rhombohedral Sc<sub>4</sub>Rh<sub>2</sub>CuZn intermetallic in R-3m, neutral Zn-site vacancy, 32-atom cell, from the pure elements / r²SCAN+D3(BJ) / formation energy 1.07 eV
tetragonal Ba<sub>2</sub>MgCu<sub>2</sub> intermetallic in P4/mbm / r²SCAN+SOC / density of states within about 0.4 eV of the Fermi level 0.672 states/eV per atom
FeSeO3F in P21/c, S substituting for O (site 1 of 3), 1 in 24 / MS-PBEl (remark: not the ground state; doubtful: it includes the strain energy of another functional's geometry) / substitution energy 2.50 eV
orthorhombic Cu<sub>4</sub>In<sub>4</sub>Se<sub>5</sub>S<sub>3</sub> in Imm2 / HSE06 / calculated band gap 0.89 eV